Simulation summary

## otherwise clean GaP(110), reaction H2(g) + CH3* → H* + CH4(g) (exchange with a surface group; the molecule's H atom bonds to the surface group's C atom, and the rest of the molecule stays on the surface) at a surface Ga atom, a neighbouring P bears H, 1.25 nm² cell
r2SCAN+rVV10 results
TS bond length of the new H-C bond: 1.46 Å
H-H distance at the transition state (a bond that the reaction breaks): 1.00 Å
saddle-point distance R(Ga···C) of the bond broken in the reaction: 2.16 Å
lower bound on the magnitude of the TS imaginary frequency: 1087 cm-1